{"compound": "ordered In0.25Al0.75P", "space_group": "P-43m", "system": "zinc replacing indium (Zn_In), ordered alloy", "method": "HSE", "nearest-neighbour distance dNN of Zn (neighbour: P), charge 0 [Å]": 2.36, "Δr(Zn) from the lattice site, q = 0 [Å]": 0.06, "nearest-neighbour distance dNN of Zn (neighbour: P), charge -1 [Å]": 2.39, "Δr(Zn) from the lattice site, q = -1 [Å]": 0.00}